Within r2SCAN+rVV10, GaBNP (P3m1, no. 156) (6 GPa) is found to have a relative volume change of -8.914 %.

Within PBEsol, AuAg3In2 (P-6m2, no. 187) (2 GPa) is found to have a relative volume change of -1.827 %.

VNbSiN (R3m) (at 1.5 GPa) was studied in r2SCAN, where its relative volume change equals -0.785 %.

rutile-type IrO2 (4 GPa) was studied in PBEsol, where its relative volume change equals -1.317 %.

Pd6GeSi2 (P-6, no. 174) (6 GPa) was studied in PBEsol, where its relative volume change equals -2.882 %.

Within r2SCAN+rVV10, ScPbPBr2 (P-6m2, no. 187) (3 GPa) is found to have a relative volume change of -12.37 %.

Within PBE, ordered InTe0.5S0.5 (R-3m, no. 166) (1.5 GPa) is found to have a relative volume change of -2.940 %.

Within PBE, double perovskite Sr2MgWO6 (I4/m, no. 87) (5 GPa) is found to have a relative volume change of -3.479 %.

Te-I (4.5 GPa) was studied in PBE+D3(BJ), where its relative volume change equals -9.407 %.

alpha-MgCl2 (2 GPa) was studied in PBE+D3(BJ), where its relative volume change equals -7.172 %.

Within PBE, Ni4GeSi (P-6m2) (at 9 GPa) is found to have a relative volume change of -4.239 %.

LaAgOS (P3m1, no. 156) (0.5 GPa) was studied in PBEsol, where its relative volume change equals -0.580 %.

Within r2SCAN, Ir2AgCuAl12 (P3m1, no. 156) (10 GPa) is found to have a relative volume change of -8.771 %.

ordered In0.5Ga0.5N (P6_3mc, no. 186) (4 GPa) was studied in PBEsol, where its relative volume change equals -2.502 %.

ordered W0.5Mo0.5Se2 (P-3m1, no. 164) (6 GPa) was studied in rev-vdW-DF2, where its relative volume change equals -8.878 %.

Within PBEsol, Pb3C2Ge (P3m1, no. 156) (3 GPa) is found to have a relative volume change of -4.262 %.